At the r²SCAN on rescaled RPBE geometries level, Co (space group P63/mmc) (ferromagnetic) (remark: this functional tends to overestimate metals' moments) shows a net magnetic moment of 1.80 μB per atom. Experimentally, Co (phase not stated) has a saturation moment per atom of 1.72 μB (saturation moment).